DFT results

Crystal	Symmetry	Theory	V/N [Å^3/atom]
Cu$_{4}$KS$_{3}$	#123	DFT-r2SCAN	17.3